Simulation summary

| formula | system | method | remark | shortest N–Ta bond length [angstrom] | distance from N to its farthest bonded Ta neighbor [angstrom] | N(surface)-C(adsorbate) bond distance [angstrom] |
|---|---|---|---|---|---|---|
| clean cubic TaN(100) in a distorted geometry | surface N atom (bonded to 4 Ta, and to C of the adsorbate; 0.3 Å above the adsorbate-free surface's top heavy atom) beside intact adsorbed EtCOOH, θ = 0.65 nm⁻² | r²SCAN+rVV10 | the thin slab distorts; the surface is metastable, as it has a lower form; at best metastable, as a reacted form is lower | 2.20 | 2.28 | 1.48 |